iron aluminum silicide (Fe8Al2Si) [#12] by r2SCAN -> elongation ratio of the Wulff shape 1.02, equilibrium crystal shape (ECS) flatness 1.051, surface area fraction of the dominant form on the equilibrium crystal shape 22 %, Wulff-shape surface energy Σγ_hkl A_hkl/ΣA_hkl 2.16 J m-2, nanoparticle formation energy (size 5 nm) 0.034 eV atom⁻¹, degree of sphericity of the equilibrium crystal habit 0.96
hafnium zirconium oxide (HfZr3O) [#221] by r2SCAN -> elongation ratio of the Wulff shape 1, equilibrium crystal shape (ECS) flatness 1, surface area fraction of the dominant form on the equilibrium crystal shape 47 %, Wulff-shape surface energy Σγ_hkl A_hkl/ΣA_hkl 1.787 J m-2, nanoparticle formation energy (size 5 nm) -0.916 eV atom⁻¹, degree of sphericity of the equilibrium crystal habit 0.94
BaPr2PdO5 [P4/mbm] by r2SCAN -> elongation ratio of the Wulff shape 1, equilibrium crystal shape (ECS) flatness 1.131, Wulff-shape surface energy Σγ_hkl A_hkl/ΣA_hkl 1.32 J m-2, nanoparticle formation energy (size 5 nm) -2.662 eV atom⁻¹
orthorhombic perovskite ScAlO3 by r²SCAN+rVV10 -> elongation ratio of the Wulff shape 1.03, equilibrium crystal shape (ECS) flatness 1.09, surface area fraction of the dominant form on the equilibrium crystal shape 53 %, Wulff-shape surface energy Σγ_hkl A_hkl/ΣA_hkl 2.033 J m-2, nanoparticle formation energy (size 5 nm) -3.489 eV atom⁻¹, degree of sphericity of the equilibrium crystal habit 0.94